DFT results

When V3S4 (C2/m) is calculated with r2SCAN, the V 3d projected DOS at the Fermi level (states/eV per V atom) is 0.13 and the S 3p projected DOS at the Fermi level (states/eV per S atom) is 0.024.

When Y5PdAl4 (P4/mmm) is calculated with r2SCAN, the Y 4d projected DOS at the Fermi level (states/eV per Y atom) is 0.41, the Pd 4d projected DOS at the Fermi level (states/eV per Pd atom) is 0.14 and the Al 3p projected DOS at the Fermi level (states/eV per Al atom) is 0.17.

When Y3Zr3IrTe2 (P-62m) is calculated with r2SCAN, the Y 4d projected DOS at the Fermi level (states/eV per Y atom) is 0.72, the Zr 4d projected DOS at the Fermi level (states/eV per Zr atom) is 1.23, the Ir 5d projected DOS at the Fermi level (states/eV per Ir atom) is 0.36, the Te 5s projected DOS at the Fermi level (states/eV per Te atom) is 0.004 and the Te 5p projected DOS at the Fermi level (states/eV per Te atom) is 0.060.

We ran r2SCAN on YFePt6 (P4/mmm) and found that its Y 4d projected DOS at the Fermi level (states/eV per Y atom) is 0.21, its Fe 3d projected DOS at the Fermi level (states/eV per Fe atom) is 0.25 and its Pt 5d projected DOS at the Fermi level (states/eV per Pt atom) is 0.65.

We ran r2SCAN on TaV (P6_3/mmc) and found that its Ta 5d projected DOS at the Fermi level (states/eV per Ta atom) is 0.42 and its V 3d projected DOS at the Fermi level (states/eV per V atom) is 0.64.

When ScZr2Rh (I4/mmm) is calculated with r2SCAN, the Sc 3d projected DOS at the Fermi level (states/eV per Sc atom) is 0.82, the Zr 4d projected DOS at the Fermi level (states/eV per Zr atom) is 1.29 and the Rh 4d projected DOS at the Fermi level (states/eV per Rh atom) is 0.62.

When TaZn2Ga4 (I4/mmm) is calculated with r2SCAN, the Ta 5d projected DOS at the Fermi level (states/eV per Ta atom) is 0.57, the Zn 3d projected DOS at the Fermi level (states/eV per Zn atom) is 0.014, the Ga 4s projected DOS at the Fermi level (states/eV per Ga atom) is 0.077 and the Ga 4p projected DOS at the Fermi level (states/eV per Ga atom) is 0.29.

When Sc3Ag4Si4 (Immm) is calculated with r2SCAN, the Sc 3d projected DOS at the Fermi level (states/eV per Sc atom) is 0.50, the Ag 4d projected DOS at the Fermi level (states/eV per Ag atom) is 0.053 and the Si 3p projected DOS at the Fermi level (states/eV per Si atom) is 0.16.

We ran r2SCAN on La2RuRh3P4 (P-4m2) and found that its La 5d projected DOS at the Fermi level (states/eV per La atom) is 0.58, its La 4f projected DOS at the Fermi level (states/eV per La atom) is 0.087, its Ru 4d projected DOS at the Fermi level (states/eV per Ru atom) is 0.61, its Rh 4d projected DOS at the Fermi level (states/eV per Rh atom) is 0.31 and its P 3p projected DOS at the Fermi level (states/eV per P atom) is 0.23.

When Y2CuSi3 (Fmmm) is calculated with r2SCAN, the Y 4d projected DOS at the Fermi level (states/eV per Y atom) is 0.53, the Cu 3d projected DOS at the Fermi level (states/eV per Cu atom) is 0.065 and the Si 3p projected DOS at the Fermi level (states/eV per Si atom) is 0.094.

We ran r2SCAN on Tc2O5 (C2/c) and found that its Tc 4d projected DOS at the Fermi level (states/eV per Tc atom) is 1.08 and its O 2p projected DOS at the Fermi level (states/eV per O atom) is 0.25.

When MgCo4Ga11 (P2/m) is calculated with r2SCAN, the Co 3d projected DOS at the Fermi level (states/eV per Co atom) is 0.65, the Ga 4s projected DOS at the Fermi level (states/eV per Ga atom) is 0.024 and the Ga 4p projected DOS at the Fermi level (states/eV per Ga atom) is 0.18.

When Ba8Se3S4 (C2/m) is calculated with r²SCAN+rVV10, the Ba 5d projected DOS at the Fermi level (states/eV per Ba atom) is 0.52, the Se 4p projected DOS at the Fermi level (states/eV per Se atom) is 0.021 and the S 3p projected DOS at the Fermi level (states/eV per S atom) is 0.023.

We ran r2SCAN on BaCa2Au6 (Immm) and found that its Ba 5d projected DOS at the Fermi level (states/eV per Ba atom) is 0.33, its Ca 3d projected DOS at the Fermi level (states/eV per Ca atom) is 0.21 and its Au 5d projected DOS at the Fermi level (states/eV per Au atom) is 0.031.

We ran r2SCAN on CaZn13 (Fm-3c) and found that its Ca 3d projected DOS at the Fermi level (states/eV per Ca atom) is 0.36 and its Zn 3d projected DOS at the Fermi level (states/eV per Zn atom) is 0.004.

We ran r2SCAN on Ta4VW5 (P4/mmm) and found that its Ta 5d projected DOS at the Fermi level (states/eV per Ta atom) is 0.49, its V 3d projected DOS at the Fermi level (states/eV per V atom) is 0.94 and its W 5d projected DOS at the Fermi level (states/eV per W atom) is 0.75.

When La2IrAu3Al4 (P-4m2) is calculated with r2SCAN, the La 5d projected DOS at the Fermi level (states/eV per La atom) is 0.86, the La 4f projected DOS at the Fermi level (states/eV per La atom) is 0.074, the Ir 5d projected DOS at the Fermi level (states/eV per Ir atom) is 0.66, the Au 5d projected DOS at the Fermi level (states/eV per Au atom) is 0.10 and the Al 3p projected DOS at the Fermi level (states/eV per Al atom) is 0.43.

When La12Ga5Sn (Immm) is calculated with r2SCAN, the La 5d projected DOS at the Fermi level (states/eV per La atom) is 0.89, the La 4f projected DOS at the Fermi level (states/eV per La atom) is 0.078, the Ga 4s projected DOS at the Fermi level (states/eV per Ga atom) is 0.017, the Ga 4p projected DOS at the Fermi level (states/eV per Ga atom) is 0.32, the Sn 5s projected DOS at the Fermi level (states/eV per Sn atom) is 0.006 and the Sn 5p projected DOS at the Fermi level (states/eV per Sn atom) is 0.15.

When Fe5Pt (Cmmm) is calculated with r2SCAN, the Fe 3d projected DOS at the Fermi level (states/eV per Fe atom) is 0.31 and the Pt 5d projected DOS at the Fermi level (states/eV per Pt atom) is 0.18.

We ran r2SCAN on Pt2Cu2Zn7 (Imm2) and found that its Pt 5d projected DOS at the Fermi level (states/eV per Pt atom) is 0.19, its Cu 3d projected DOS at the Fermi level (states/eV per Cu atom) is 0.078 and its Zn 3d projected DOS at the Fermi level (states/eV per Zn atom) is 0.007.

We ran r2SCAN on Ti6SnSb (Pm-3) and found that its Ti 3d projected DOS at the Fermi level (states/eV per Ti atom) is 1.18, its Sn 5s projected DOS at the Fermi level (states/eV per Sn atom) is 0.019, its Sn 5p projected DOS at the Fermi level (states/eV per Sn atom) is 0.19, its Sb 5s projected DOS at the Fermi level (states/eV per Sb atom) is 0.018 and its Sb 5p projected DOS at the Fermi level (states/eV per Sb atom) is 0.13.

We ran r2SCAN on V8Mn (I4/mmm) and found that its V 3d projected DOS at the Fermi level (states/eV per V atom) is 1.22 and its Mn 3d projected DOS at the Fermi level (states/eV per Mn atom) is 0.72.

We ran r2SCAN on HfZr6Nb (Amm2) and found that its Hf 5d projected DOS at the Fermi level (states/eV per Hf atom) is 0.73, its Zr 4d projected DOS at the Fermi level (states/eV per Zr atom) is 0.71 and its Nb 4d projected DOS at the Fermi level (states/eV per Nb atom) is 0.94.

When Sc2AgSi2 (P4/mbm) is calculated with r2SCAN, the Sc 3d projected DOS at the Fermi level (states/eV per Sc atom) is 0.82, the Ag 4d projected DOS at the Fermi level (states/eV per Ag atom) is 0.093 and the Si 3p projected DOS at the Fermi level (states/eV per Si atom) is 0.22.